First-principles data

rSCAN run on Ga3AlAsSb2P in Pm (remark: doubtful: it includes the strain energy of another functional's geometry) finished: E_form = -0.37 eV per atom
r2SCAN meta-GGA run on Na2La2SSe3 in P3m1 (remark: without LO-TO splitting) finished: highest-frequency Γ mode without LO–TO splitting = 245 cm^-1
AM05 run on Mn2SnS4 in Cmmm finished: magnetic moment = 0.00 μ_B/atom
HSE06 hybrid DFT run on 3C-SiC in F-43m, -0.5% biaxial strain in the (111) plane finished: calculated smallest direct gap = 5.756 eV; vs observed: unstrained SiC (3C, F-43m): smallest direct gap 6.0 eV (298 K)
r2SCAN meta-GGA run on CsAcSe2 in P63/mmc, at the lattice parameters of CsAcS2 finished: average nearest-neighbor distance ⟨dNN⟩ = 3.187 Å, average nearest-neighbor distance at the 3-coordinate Se site = 3.077 Å
HSE06 hybrid DFT run on AgAl3 in Pmmm finished: density of states within about 0.2 eV of the Fermi energy = 0.293 states/eV per atom
HSE06 hybrid DFT run on BaB2HfO6 in R-3, +2% uniaxial strain along [11-20], other dimensions held (remark: without LO-TO splitting) finished: highest-frequency Γ mode without LO–TO splitting = 1266 cm^-1
DFT (PBEsol) run on Ba2Te2SeS in P1, -2.4% biaxial strain parallel to (001) (remark: doubtful) finished: elastic strain energy = 7.172 meV per atom
DFT (PBEsol) run on ZnLi2SiS4 in Pmn21 finished: Debye characteristic temperature from elastic data = 343.4 K
DFT (PBEsol) run on BeZn3Se2STe in Cm (remark: without LO-TO splitting) finished: highest-frequency Γ mode without LO–TO splitting = 480 cm^-1
WC run on TiPd2Sn in I4/mmm finished: calculated electronic band gap = 0.00 eV
DFT (PBEsol) run on Mg6PbO8 in Fm-3m finished: lowest optical-branch frequency at the BZ center (negative for an imaginary mode) = 143.4 cm^-1, ε∞ (isotropic average) = 3.640, polarization-averaged long-wavelength refractive index = 1.908, optical birefringence (extraordinary minus ordinary) = 0.000
r2SCAN meta-GGA run on Mg6CdO7 in I4/mmm finished: crystal density = 4.390 g/cc, average nearest-neighbor distance ⟨dNN⟩ = 2.078 Å, lattice constant a = 3.050 Å, lattice parameter c = 30.11 Å, average nearest-neighbor distance at the 6-coordinate Cd site = 2.231 Å
DFT (PBEsol) run on NaLiSrSiO4 in I-4 finished: K0 = 88 GPa
PET-OMat-S (machine-learned potential) run on TlScTe2 in R3m finished: GH = 17.33 GPa, aggregate Young's modulus Y (VRH) = 44.05 GPa, elastic constant C11 = 52.26 GPa, elastic constant C12 = 19.39 GPa, elastic constant C13 = 21.33 GPa, elastic constant C33 = 61.14 GPa
PET-OMat-S+D3(BJ) (machine-learned potential) run on CsAgHgSe2 in I-4m2 finished: E_form = -0.51 eV per atom